First-principles data

H-Si(111) surface with each top Si atom singly terminated, etch step (*Si)SiHCl2 + HF(g) → *SiH + SiHCl2F(g) (HF breaking the last Si-Si back bond), lateral cell size: 1.15 nm² | r2SCAN+rVV10 (remark: its k-points omit Γ, so the gap may be too wide) | slab LUMO energy vs. vacuum after reaction, with any gas-phase product removed: -3.62 eV